Simulation summary

When tetragonal RuIn3 in P42/mnm, No. 136 is calculated with r²SCAN, the mean Bader charge (Ru) is -0.86 e and the mean Bader charge (In) is 0.29 e.
We ran r²SCAN on rhombohedral ZnSn(SO4)2 in R-3, No. 148 and found that its mean Bader charge (Zn) is 1.50 e, its mean Bader charge (Sn) is 1.60 e, its mean Bader charge (S) is 4.06 e and its mean Bader charge (O) is -1.40 e.